DFT results

DD-PBE0 on HSE06 geometries gives a B–B defect pair (B_C–B_C) in diamond (carbon) (q = -1, S = 1/2, approximately D3d symmetry) a total spin-up minus spin-down population of the B atoms of 0.60 electrons and a total spin-up minus spin-down population of the C atoms of 0.40 electrons.